Q: What does revTPSS give for BaScSi (space group P4/nmm)?
A: The electronic density of states near the Fermi level (within about 0.2 eV) is 0.999 states/eV per atom.

Q: What does rev-vdW-DF2 give for dinickel boride (space group I4/mcm, tetragonal) (-1.2% uniaxial strain along [001])?
A: The electronic density of states near the Fermi level (within about 0.2 eV) is 0.621 states/eV per atom.

Task: estimate the HSE result for GeS2Sc3 (space group P-3m1, trigonal).
Answer: electronic density of states near the Fermi level (within about 0.2 eV) 0.276 states/eV per atom

Task: estimate the DFT-LDA result for Mn2FeAl (space group F-43m) (remark: doubtful).
Answer: electronic density of states near the Fermi level (within about 0.2 eV) 1.091 states/eV per atom, avg. Fermi velocity vF 1.137 10⁵ m/s, spin polarization around the Fermi energy 92.07 % and largest on-site spin moment 2.778 μ_B

Task: estimate the r²SCAN result for AgSb3 (space group P4/mmm, tetragonal) (on the lattice of AgIn3).
Answer: electronic density of states near the Fermi level (within about 0.2 eV) 0.502 states/eV per atom, avg. Fermi velocity vF 9.153 10⁵ m/s, Drude plasma energy ħω_p averaged over directions 8.502 eV, ħω_p,ab 9.186 eV, c-axis Drude plasma frequency 6.932 eV and orientationally averaged ρλ figure of merit 7.885 10⁻¹⁶ Ω m²

Task: estimate the r²SCAN result for GaTaW2 (space group P4/mmm, tetragonal).
Answer: electronic density of states near the Fermi level (within about 0.2 eV) 0.632 states/eV per atom, avg. Fermi velocity vF 3.618 10⁵ m/s, Drude plasma energy ħω_p averaged over directions 4.286 eV, ħω_p,ab 3.544 eV, c-axis Drude plasma frequency 5.477 eV and orientationally averaged ρλ figure of merit 11.31 10⁻¹⁶ Ω m²

Task: estimate the GGA-PBEsol result for Cu4GaHf (space group F-43m, cubic).
Answer: electronic density of states near the Fermi level (within about 0.2 eV) 0.568 states/eV per atom, G_VRH 23.15 GPa, Young's modulus E in the Hill approximation 66.09 GPa, C11 155.4 GPa, C12 151.0 GPa and C44 66.83 GPa

Task: estimate the r²SCAN+rVV10 result for TaRuNiCu (space group Pmmm).
Answer: electronic density of states near the Fermi level (within about 0.2 eV) 0.222 states/eV per atom and avg. Fermi velocity vF 3.847 10⁵ m/s

Q: What does OFR2 give for Ta4Nb (space group R-3m)?
A: The electronic density of states near the Fermi level (within about 0.2 eV) is 1.322 states/eV per atom.

Task: estimate the N12 result for PdAgZn2 (space group Fm-3m).
Answer: electronic density of states near the Fermi level (within about 0.2 eV) 0.310 states/eV per atom, avg. Fermi velocity vF 11.48 10⁵ m/s, G_VRH 27.20 GPa, Young's modulus E in the Hill approximation 76.03 GPa, C11 130.7 GPa and C12 120.5 GPa

Q: What does DFT-LDA give for CaIrZn (space group Imma, orthorhombic)?
A: The electronic density of states near the Fermi level (within about 0.2 eV) is 0.664 states/eV per atom.

Q: What does HISS give for CN2Nb2V (space group I4/mmm, tetragonal)?
A: The electronic density of states near the Fermi level (within about 0.2 eV) is 0.303 states/eV per atom.

Q: What does GGA-PBEsol give for BaPtZnIn (space group R3m) (+0.75% uniaxial strain along [0001])?
A: The electronic density of states near the Fermi level (within about 0.2 eV) is 0.495 states/eV per atom, the avg. Fermi velocity vF is 4.795 10⁵ m/s, the total energy per atom referenced to zero strain is 0.156 meV/atom and the uniaxial stress (tension positive) is 0.382 GPa.

Q: What does r²SCAN give for KO3Sn (space group P4mm, tetragonal)?
A: The electronic density of states near the Fermi level (within about 0.2 eV) is 1.270 states/eV per atom, the Drude plasma energy ħω_p averaged over directions is 2.141 eV, the ħω_p,ab is 2.614 eV, the c-axis Drude plasma frequency is 0.301 eV, the orientationally averaged ρλ figure of merit is 19.80 10⁻¹⁶ Ω m² and the bulk resistivity × MFP, basal plane is 13.70 10⁻¹⁶ Ω m².

Task: estimate the r²SCAN+SOC result for Zr2AuB2 (space group Cmmm) (on the lattice of Ti2AuB2).
Answer: electronic density of states near the Fermi level (within about 0.2 eV) 0.319 states/eV per atom

Q: What does GGA-PBEsol give for ordered V2Si0.5Sn0.5C (space group P-6m2, hexagonal)?
A: The electronic density of states near the Fermi level (within about 0.2 eV) is 0.688 states/eV per atom, the G_VRH is 104.3 GPa, the Young's modulus E in the Hill approximation is 264.4 GPa, the C11 is 304.9 GPa, the C12 is 124.2 GPa and the C13 is 133.2 GPa.

Task: estimate the HSE result for ordered Sr0.5Ca0.5CuGa (space group P-3m1, trigonal).
Answer: electronic density of states near the Fermi level (within about 0.2 eV) 0.534 states/eV per atom

Q: What does DFT-LDA give for ordered Zr0.25Ti0.75Sb0.5P0.5 (space group P3m1, trigonal)?
A: The electronic density of states near the Fermi level (within about 0.2 eV) is 0.341 states/eV per atom.

Q: What does WC give for Ag6In (space group C2/m, monoclinic)?
A: The electronic density of states near the Fermi level (within about 0.2 eV) is 0.281 states/eV per atom.

Q: What does HISS give for RuTi5 (space group Cmmm, orthorhombic)?
A: The electronic density of states near the Fermi level (within about 0.2 eV) is 0.656 states/eV per atom.

Q: What does GGA-PBEsol give for Ti5Re3 (space group P4/mmm)?
A: The electronic density of states near the Fermi level (within about 0.2 eV) is 1.260 states/eV per atom, the G_VRH is 61.27 GPa, the Young's modulus E in the Hill approximation is 165.3 GPa, the C11 is 328.4 GPa, the C12 is 129.7 GPa and the C13 is 118.7 GPa.

Q: What does HSE give for C3GeSi4 (space group P-43m, cubic) (-0.5% biaxial strain in the (001) plane)?
A: The electronic density of states near the Fermi level (within about 0.2 eV) is 0.061 states/eV per atom.

Q: What does DFT-LDA give for NbZr (space group Pm-3m, cubic)?
A: The electronic density of states near the Fermi level (within about 0.2 eV) is 1.835 states/eV per atom and the avg. Fermi velocity vF is 4.380 10⁵ m/s.

Task: estimate the HISS result for MoRu3 (space group P63/mmc, hexagonal).
Answer: electronic density of states near the Fermi level (within about 0.2 eV) 0.752 states/eV per atom